DFT results

| Formula | System | Functional | Remark | Result |
|---|---|---|---|---|
| near-interface N dangling bond back-bonded to two Ga and one Al for SiO₂ on polar Al₀.₂₅Ga₀.₇₅N faces | 0.8 Å into the Al0.25Ga0.75N from interface 2, the N face, (000-1), of Al0.25Ga0.75N against SiO2, total charge 0, reaction: N-H + H′2 → N-H′ + HH′ | r²SCAN+rVV10 + transition-state theory with a kT/h prefactor | one path at one site in one model; not checked against measurements | order of magnitude, log10(k/s⁻¹), of the forward rate with zero-point vibrational energy correction at 125 °C -14.3; order of magnitude, log10(k/s⁻¹), of the forward rate with zero-point vibrational energy correction at 400 °C -3.0; log10 of the ZPE-corrected reverse rate constant in s⁻¹ at 125 °C -14.4; log10 of the ZPE-corrected reverse rate constant in s⁻¹ at 400 °C -3.0 |
| gaseous Rh(OH)2Cl | - | ωB97X-D3(BJ) | - | magnitude of the dipole moment 1.31 D |